Calculated properties

When SmTh3N4 (Pm-3m) is calculated with r²SCAN, the mass per unit volume is 11.03 g/cm^3, the decomposition energy (negative if stable) is 4 meV per atom and the density of states at the Fermi energy is 0.34 per eV per atom.
When the (010) surface of HfZr2N (Cmc21) is calculated with r²SCAN, the adsorption energy of the undissociated H2O molecule with the r²SCAN meta-GGA is -1.11 eV.
We ran r2SCAN+U, without spin-orbit coupling, at 300 K on Bi2NiO6 (P42/mnm) and found that its electron density-of-states effective mass is 0.58 m_0 and its m*_DOS,h is 13.94 m_0.
When AgCuAl2O4 (P-6m2) is calculated with r2SCAN+rVV10, the mass per unit volume is 5.79 g/cm^3, the decomposition energy (negative if stable) is 32 meV per atom and the cohesive energy is 5.55 eV atom⁻¹.
We ran r²SCAN on the LiRu2O6(213) surface (P42/mnm) and found that its workfunction is 6.1 eV.
We ran RPBE on the ZrCuSn(010) surface (Pnma) (slab: large) and found that its RPBE ΔE_ads(*H) is -0.90 eV.
When InAsSe (Pnma) is calculated with vdW-DF3-opt2, the net magnetization is 0.0 μB/atom.
When Co2Ni (Pnma) is calculated with r²SCAN, the ΔHf is 0.0 eV atom⁻¹.
When the (10-12) surface of LuBeGe (P-6m2) is calculated with r2SCAN+rVV10, the surface energy is 2.0 J m⁻².
When SrLa2WO7 (P21/c) is calculated with HSE06, the calculated energy gap is 4.6 eV.
When the Sc4GeN3(10-10) surface (P63/mmc) is calculated with RPBE (remark: on (10−10), next to Ge and Sc), the RPBE energy barrier for dissociative chemisorption of H2(g) is 0.36 eV, the H2 dissociation TS energy (RPBE) is 0.36 eV and the RPBE energy of H2 fragments coadsorbed on neighboring sites is 0.27 eV.
When Rb3SmP2S8 (P21) is calculated with HSE06 (remark: 4f levels left out), the calculated smallest valence-to-conduction band separation at the same k-point is 3.15 eV and the calculated energy gap including spin-orbit interaction is 3.14 eV.